crystal, space group, case, theory, remark, result
gaseous Sn(nBu)Cl3, -, name: butyltrichlorotin, G0W0@ωB97X-D3(BJ)//ωB97X-D3(BJ), not checked against measurements, "electron binding energy of occupied level 2, numbered downward from the highest with degenerate levels taken together 11.7 eV; electron binding energy of occupied level 3, numbered downward from the highest with degenerate levels taken together 12.1 eV; electron binding energy of occupied level 4, numbered downward from the highest with degenerate levels taken together 12.5 eV; electron binding energy of occupied level 5, numbered downward from the highest with degenerate levels taken together 12.7 eV; electron binding energy of occupied level 6, numbered downward from the highest with degenerate levels taken together 12.9 eV; electron binding energy of occupied level 7, numbered downward from the highest with degenerate levels taken together 13.4 eV"
"HfO2:Ti (Pca2₁, Ti on 12.5% of cation sites)", -, "film orientation (111), biaxial strain -2%, one Hf28Ti4O64 SQS, switching path: uniform, via Pbcm, oxygen through the cation planes", DFT (PBEsol), not checked against measurements, energy barrier for polarization reversal 119.2 meV per formula unit; energy difference between the reversed and initial states at fixed dopant positions -3.7 meV per formula unit; half the switched polarization along c 66.4 μC cm⁻²
the reaction HCl* → Cl* + H* on Rh(211) precovered with 5.6 Cl per nm², -, 1.07 nm² cell, harmonic transition-state theory on optB88-vdW//rev-vdW-DF2, the same calculation in rev-vdW-DF2 missed its lab check on clean surfaces' barriers, "log10(kf/s⁻¹) at 200 °C 12.4; log10(kf/s⁻¹) at 300 °C 12.4; log10(kf/s⁻¹) at 400 °C 12.5; log10 of the reverse rate coefficient in s⁻¹ per surface site at 300 °C, for unit coverages of the reacting species 8.6"
wurtzite AlN, -, "Ga_Al-V_Al complex, charge -2, spin 1/2, about Cs symmetry, nucleus: N with 2 Al at 1.86 Å and 1 Ga at 1.92 Å, with the most spin", DD-PBE0 on HSE06 geometries, -, a_iso(¹⁴N) 32.7 MHz; nitrogen-14 anisotropic hyperfine parameter (A∥ − a)/2 37.4 MHz; quadrupolar coupling constant CQ for nitrogen-14 4.95 MHz; local spin population from Voronoi analysis 0.816 electrons
single Zr adatom at an A step (with a square microfacet) of Cu(111), -, -, transition-state theory on RPBE with r2SCAN+rVV10's prefactor, "the same calculation in r2SCAN+rVV10 missed its lab check on barriers; the adatom is metastable, as it's lower once it enters or rearranges the surface", Γ_edge per path for hops along the step foot at 25 °C 7.1e+08 s⁻¹; Γ_edge per path for hops along the step foot at 100 °C 3.6e+09 s⁻¹; Γ_edge per path for hops along the step foot at 250 °C 2.3e+10 s⁻¹; Γ_edge per path for hops along the step foot at 400 °C 6.4e+10 s⁻¹
Co, Fm-3m, fully relaxed (111)[1-10] shear deformation, DFT (PBEsol), -, shortest Co–Co bond length at peak stress among bonds present in the unstrained crystal 2.38 Å; maximum Co-Co distance at maximum stress among pairs that are neighbors at zero strain 2.61 Å
gas-phase reaction Hf(CH3O)(MeCp)2(CH3) + cyclo[OSiH2OSiH2OSiH2] → Hf(OSiH2OSiH2OSiH2OCH3)(MeCp)2(CH3), -, second reactant: a molecular model of a siloxane ring of three Si; surface modeled: silica, ωB97M-V//ωB97X-D3(BJ), not checked against measurements, heat of reaction ΔH at 298 K -60.9 kJ/mol; ΔGr at 1 bar and 100 °C 3.1 kJ/mol; ΔGr at 1 bar and 200 °C 21.7 kJ/mol; ΔGr at 1 bar and 300 °C 40.3 kJ/mol; ΔGr at 1 bar and 400 °C 59.0 kJ/mol
adsorbate-free (-111) face of monoclinic-phase HfO2, -, "band of the umbrella of CH3 bonded to Si (3 modes per cell) at the reacting site after the step SiMe3Cl → SiMe3* + Cl*, simulation cell of 1.3 nm²", DFT (PBEsol), not checked against measurements; the product may have lower forms, "integrated IR absorption intensity per cell, polarised along the surface normal 23 km/mol"
amorphous In-Ga-Zn oxide (In:Ga:Zn = 1:3:6), -, metal atom (of those within 4 Å) whose 1s level changes most at interstitial H (charge +1), LAK ΔSCF on r2SCAN geometries, "not checked against measurements; a learned potential made the glass; without the cell's charged background, about 0.2 eV higher per unit of positive charge; some sites aren't minima in HSE06; some sites include a lasting rearrangement of the glass", "Zn 2p core-level shift (CLS) averaged over 22 Zn sites and referenced to the mean Zn binding energy in the defect-free film 0.31 eV; lowest Zn 2p binding energy shift among 22 Zn sites with respect to the Zn average in the defect-free film -0.33 eV; maximum ΔEB(Zn 2p) over 22 Zn-occupied sites, referenced to the mean for Zn in the defect-free film 1.15 eV; ΔEB(Zn 2p) relative to the Zn average in the defect-free film (mean of the 4 sites coordinated to 3 O) 0.66 eV; ΔEB(Zn 2p) relative to the Zn average in the defect-free film (mean of the 15 sites coordinated to 4 O) 0.28 eV; ΔEB(Zn 2p) relative to the Zn average in the defect-free film (mean of the 3 sites coordinated to 5 O) 0.00 eV"
bare Ni(111), -, "ordered monolayer of the alkyne C8H6 (R-C≡CH → RCC* + ½ H2, R = phenyl), 4.81 molecules per nm², 2 per cell", optB88-vdW on rev-vdW-DF2 geometries, not checked against measurements; noisy by about 0.05 eV, work function of the surface without the monolayer 5.38 eV
N1 Ta2, P-31m, "vacancy-assisted Os migration, Ta-site substitutional–vacancy pair, vacancy also on the Ta site", r2SCAN meta-GGA, not checked against measurements, "Eb(solute–vacancy), with Eb > 0 for attraction 0.65 eV"
amorphous indium gallium zinc oxide with an atomic ratio of In:Ga:Zn = 1:2:1, -, "O atom (neighbours Zn at 1.88 Å (which has 4 O), Zn at 1.96 Å (3 O), Ga at 1.98 Å (6 O), Zn at 2.09 Å (4 O); 2.62 Å from the defect) at interstitial H (charge -1; as H on metal; nearest metals Zn at 1.6 Å, Zn at 1.8 Å, Zn at 2.9 Å, In at 3.3 Å and Ga at 3.5 Å)", LAK ΔSCF on r2SCAN geometries, "not checked against measurements; a learned potential made the glass; usually not the lowest form at this charge; includes a lasting rearrangement of the glass; without the cell's charged background, about 0.2 eV higher per unit of positive charge", core-electron binding energy shift ΔCEBE of O 1s from the O mean in the defect-free film -0.27 eV
the reaction CH3CH2OH* → CH3CH2O* + H* on Ir(111) precovered with 7.8 CO per nm², -, 1.03 nm² cell, harmonic transition-state theory on r2SCAN+rVV10//rev-vdW-DF2, "the same calculation in rev-vdW-DF2 missed its lab check on clean surfaces' barriers; the layer rearranges into a higher form than its reference, and a lower one may exist; any barrier to entering the layer is left out", "log10 of the reactive sticking coefficient at 300 °C, neglecting site blocking by the layer -3.5"
Ag, Fm-3m, La_Ag, r2SCAN meta-GGA, not checked against measurements, E_sol(La) vs. bulk La 0.11 eV
antipolar o-HfO2 (Pbca) with 6.25% Gd cation substitution compensated by 1.56% vacancies on the O sublattice, -, "in-plane lattice fixed to the polar phase's (001) plane at +1% biaxial strain, most stable orientation of this phase, one Hf30Gd2O63 special quasirandom structure", r2SCAN meta-GGA, not checked against measurements, "shortest edge length of the pseudo-cubic unit cell 5.010 Å; pseudocubic lattice parameter bpc, with apc ≤ bpc ≤ cpc 5.100 Å; long-axis lattice parameter of the pseudocubic cell 5.320 Å"
the reaction RuCl2(CO)3* → RuCl(CO)3* + Cl* on Ru(0001) precovered with 13.8 Al per nm², -, 1.02 nm² cell, rev-vdW-DF2, -, "Ru–Cl distance in the transition state, breaking bond 3.29 Å; modulus of the imaginary harmonic frequency of the transition structure on a rigid slab 32 cm-1; q_ads(TS), net Bader charge -2.93 e; ZPVE correction to the forward barrier height -0.02 eV"